compound	symmetry	system	functional	remark	result
BaMgCu2	R-3m	Ga substituting for Mg, 1 in 8	r2SCAN	-	density of states within about 0.4 eV of the Fermi level 0.519 states/eV per atom
HfGeO₄	I4₁/a, No. 88	Ru_{Hf}, 1 in 4	r2SCAN	-	lattice constant a 4.840 Å; lattice constant c 10.54 Å; mean distance from the doped site to its 8 nearest neighbours 2.210 Å; change in volume per atom -0.400 %
WMoSSe₃	-	Nb_{W} in a sheet, 1 in 6	HSE06	-	computed gap between filled and empty levels 0.000 eV
LaAg4In8	C2/m	Pt substituting for Ag (site 2 of 2), 25% Pt	r2SCAN	-	density of states within about 0.4 eV of the Fermi level 0.332 states/eV per atom
Cs4KRb3Hg4Te4	P222	-	HSE06	-	energy of formation -0.83 eV/atom
SbTeBr	P3m1, No. 156	two-dimensional structure, 1 layer	LAK	doubtful	ionization energy 6.47 eV
(110)-oriented YScN₂ surface	I4₁/amd, No. 141	6.6 Å film	HSEsol	-	computed smallest direct gap 2.041 eV
HfV2B6	P6/mmm	(10-10) surface, 9.1 Å film	mBEEF	doubtful: it includes the strain energy of another functional's geometry	surface energy 3.47 J/m2
YAgTiS₄	Imma, No. 74	-	PBEsol	-	reflectance at 589 nm 41.22 %; refractive index at 589 nm 2.728; extinction coefficient at 589 nm 2.160; refractive index at 193 nm 2.006; extinction coefficient at 193 nm 1.480
Mg₃HfZr₂Ni₃	Amm2, No. 38	-	r²SCAN+rVV10	-	energy of formation -0.16 eV/atom
(100)-oriented Mg₂CdZnO₄ surface	I4̄2m, No. 121	4.7 Å film	r²SCAN+D3(BJ)-ATM	-	surface energy 2.61 J/m2
MgCdHf₂Ti₂O₁₀	Cm, No. 8	-	LDA	doubtful: it includes the strain energy of another functional's geometry	energy of formation -3.21 eV/atom